First-principles data

HoIrPtSi2 [P4/nmm], H interstitial; r2SCAN (remark: 4f moments left out); single-atom hydrogen binding energy in the host -0.49 eV; relaxation volume of one H interstitial 1.9 Å³; change in total cell magnetisation on addition of one hydrogen atom 0.00 μB
Pd8Zr [I4/mmm], H interstitial; r2SCAN; single-atom hydrogen binding energy in the host 0.12 eV; relaxation volume of one H interstitial 2.4 Å³; change in total cell magnetisation on addition of one hydrogen atom 0.00 μB